Computed values

formula & symmetry & method & result \\
\hline
Ca2CuTeO6 & P21/c & r²SCAN & splitting between the top valence band and the next same-spin band 0.00 eV \\
CaFe4Si6 & I-42m & r²SCAN & splitting between the top valence band and the next same-spin band 0.02 eV \\
MgZnMnO4 & Imma & r²SCAN+U & splitting between the top valence band and the next same-spin band 0.03 eV \\
CmS2 & P21/c & r²SCAN & splitting between the top valence band and the next same-spin band 0.00 eV \\
Fe3Cr2V(PO4)6 & P1 & r²SCAN+U & splitting between the top valence band and the next same-spin band 0.21 eV; depth of the opposite-spin valence-band top below the VBM 1.63 eV \\
Ba2NpO2(PO4)2 & C2/m & r²SCAN & splitting between the top valence band and the next same-spin band 0.68 eV; depth of the opposite-spin valence-band top below the VBM 0.68 eV \\
Chinese blue (BaCuSi4O10) & - & r²SCAN & splitting between the top valence band and the next same-spin band 0.00 eV; depth of the opposite-spin valence-band top below the VBM 0.69 eV \\
Cs3PCl7 & P4/mbm & r²SCAN+rVV10 & splitting between the top valence band and the next same-spin band 0.00 eV \\